First-principles data

Y8O3N3 (space group C222)
functional: TPSS
near-Fermi-level density of states (DOS, window half-width ≈ 0.4 eV): 0.514 states/eV per atom

Al6Ir5Rh (space group Cmmm), neutral Rh_Ir (site 2 of 3), 36-atom cell
functional: optB88-vdW
near-Fermi-level density of states (DOS, window half-width ≈ 0.4 eV): 0.316 states/eV per atom

NbSe6Te2W3 (space group P3m1)
functional: rVV10
near-Fermi-level density of states (DOS, window half-width ≈ 0.4 eV): 0.288 states/eV per atom

AlSnV6 (space group Pm-3), In_Al, 1 in 4
functional: SOGGA
near-Fermi-level density of states (DOS, window half-width ≈ 0.4 eV): 1.384 states/eV per atom

Ti2CoCuAl4 (space group R-3m), neutral Cu-on-Ti antisite, 32-atom cell
functional: PBEsol
near-Fermi-level density of states (DOS, window half-width ≈ 0.4 eV): 0.713 states/eV per atom

BInIr3 (space group Pm-3m), neutral V_B, 40-atom cell
functional: HSE06
near-Fermi-level density of states (DOS, window half-width ≈ 0.4 eV): 0.296 states/eV per atom

Mo4Ta3W2 (space group P-3m1), neutral V_Mo (next to 4 Ta and 4 W), 36-atom cell
functional: PBEsol
near-Fermi-level density of states (DOS, window half-width ≈ 0.4 eV): 0.565 states/eV per atom

Y5Bi4Se (space group I4/m), neutral Y vacancy (next to 4 Bi and 2 Se), 30-atom cell
functional: r2SCAN
near-Fermi-level density of states (DOS, window half-width ≈ 0.4 eV): 0.164 states/eV per atom

Nb5PSi2 (space group Fmmm), As_P, 1 in 4
functional: PBEsol
near-Fermi-level density of states (DOS, window half-width ≈ 0.4 eV): 0.518 states/eV per atom

GeNi3Ta2 (space group P63/mmc)
functional: HSE06
near-Fermi-level density of states (DOS, window half-width ≈ 0.4 eV): 0.901 states/eV per atom

γ-N3Nb4, Co_Nb (5-fold site), 1 in 20
functional: PBEsol
near-Fermi-level density of states (DOS, window half-width ≈ 0.4 eV): 0.432 states/eV per atom
spin polarization P close to the Fermi level: -3.54 %
net spin magnetization integrated over the cell: 2.112 Bohr magnetons
max. atomic spin moment m_s: 1.756 Bohr magnetons

In2MnO6Sn (space group R3), neutral H_i, 40-atom cell
functional: HSE06
near-Fermi-level density of states (DOS, window half-width ≈ 0.4 eV): 0.034 states/eV per atom
spin polarization P close to the Fermi level: -2.33 %
net spin magnetization integrated over the cell: 20 Bohr magnetons
max. atomic spin moment m_s: 4.350 Bohr magnetons

ordered Ta0.5Nb1.5C (space group Pmn21), neutral V_C (next to 4 Nb and 2 Ta), 24-atom cell
functional: HSE06
near-Fermi-level density of states (DOS, window half-width ≈ 0.4 eV): 0.353 states/eV per atom

BrCl5Rb2V (space group I4mm), Cr_V, 1 in 4
functional: PBEsol
near-Fermi-level density of states (DOS, window half-width ≈ 0.4 eV): 0.437 states/eV per atom
spin polarization P close to the Fermi level: 96.27 %
net spin magnetization integrated over the cell: 5 Bohr magnetons
max. atomic spin moment m_s: 2.469 Bohr magnetons

AgS2 (space group Pa-3)
functional: HSE03
near-Fermi-level density of states (DOS, window half-width ≈ 0.4 eV): 0.398 states/eV per atom

Pd17PtTe12 (space group Amm2)
functional: r2SCAN+SOC
near-Fermi-level density of states (DOS, window half-width ≈ 0.4 eV): 0.531 states/eV per atom

CNi6Zn2 (space group Fm-3m), Al_Zn, 1 in 8
functional: WC
near-Fermi-level density of states (DOS, window half-width ≈ 0.4 eV): 0.387 states/eV per atom

Ca2Ga4Ir3Zn (space group P-4m2)
functional: TASK
near-Fermi-level density of states (DOS, window half-width ≈ 0.4 eV): 0.394 states/eV per atom

Ag2Pt (space group P2/m)
functional: MS-B86bl
near-Fermi-level density of states (DOS, window half-width ≈ 0.4 eV): 0.415 states/eV per atom

Cu2MgZn10 (space group P-1), Pt_Cu (site 2 of 2), 1 in 4
functional: PBEsol
near-Fermi-level density of states (DOS, window half-width ≈ 0.4 eV): 0.274 states/eV per atom

Hf2MoN3 (space group P-6m2), C_N (site 3 of 3), 1 in 24
functional: r2SCAN
near-Fermi-level density of states (DOS, window half-width ≈ 0.4 eV): 0.527 states/eV per atom

Nb3V2C2N3 (space group P3m1)
functional: HSE06
near-Fermi-level density of states (DOS, window half-width ≈ 0.4 eV): 0.380 states/eV per atom

CoPdNi (space group P3m1)
functional: HSE06
remark: doubtful: the cell isn't fully relaxed
near-Fermi-level density of states (DOS, window half-width ≈ 0.4 eV): 0.443 states/eV per atom
spin polarization P close to the Fermi level: -41.49 %
max. atomic spin moment m_s: 2.263 Bohr magnetons

ordered TiNbSi1.25Ge0.75 (space group Pm)
functional: PBEsol
near-Fermi-level density of states (DOS, window half-width ≈ 0.4 eV): 0.550 states/eV per atom

LaPt4Zn (space group Cmmm), Mg substituting for Zn, 1 in 6
functional: r2SCAN+SOC
near-Fermi-level density of states (DOS, window half-width ≈ 0.4 eV): 0.429 states/eV per atom

GaPt3Sr4 (space group Pmm2), neutral V_Sr (next to 6 Pt), 32-atom cell
functional: PBEsol
near-Fermi-level density of states (DOS, window half-width ≈ 0.4 eV): 0.501 states/eV per atom

Sb3Se2 (space group R-3m), Te substituting for Se, 1 in 14
functional: HSE06+D3(BJ)
near-Fermi-level density of states (DOS, window half-width ≈ 0.4 eV): 0.416 states/eV per atom

MnNiSe3 (space group R-3)
functional: PBEsol+SOC
remark: not the ground state
near-Fermi-level density of states (DOS, window half-width ≈ 0.4 eV): 0.775 states/eV per atom
max. atomic spin moment m_s: 2.423 Bohr magnetons
largest magnitude of the atomic orbital moment μ_L: 0.055 Bohr magnetons

CuGa4Ir3Sr2 (space group P-4m2), neutral H_i, 30-atom cell
functional: HSE06
near-Fermi-level density of states (DOS, window half-width ≈ 0.4 eV): 0.362 states/eV per atom

D019 Co3Mo, Ge_Co, 1 in 18
functional: LDA
near-Fermi-level density of states (DOS, window half-width ≈ 0.4 eV): 0.980 states/eV per atom
net spin magnetization integrated over the cell: 0.000 Bohr magnetons
max. atomic spin moment m_s: 0.000 Bohr magnetons

O6Ti2W (space group C222)
functional: PBEsol
near-Fermi-level density of states (DOS, window half-width ≈ 0.4 eV): 0.510 states/eV per atom
spin polarization P close to the Fermi level: 8.67 %
max. atomic spin moment m_s: 0.295 Bohr magnetons

RhSn2 (space group Fm-3m), Al substituting for Sn, 1 in 16
functional: HSE06
near-Fermi-level density of states (DOS, window half-width ≈ 0.4 eV): 0.342 states/eV per atom